DFT results

At the PBEsol ΔSCF on HSE06 geometries level, an N atom (bonded to 1 B at 1.50 Å and 2 Si at 1.75 to 1.78 Å; bonded to the added B; 5.2 Å into the amorphous Si3N4 from the interface) at a Si dangling bond (backed by three N) with B in place of the Si (charge 0; 6.6 Å into the amorphous Si3N4 from the interface) in a stack of SiO2 on the Si3N4 substrate (remark: atoms' shifts narrowly missed their lab check; one small model of the interface) shows a N 1s BE shift (reference: mean peak position inside the amorphous Si3N4, defect absent) of 0.26 eV, an initial-state contribution to the N 1s core-level shift relative to the mean line position inside defect-free amorphous Si3N4 of 0.25 eV and a core-hole relaxation contribution to the N 1s chemical shift vs. the defect-free a-Si3N4 interior average of 0.01 eV.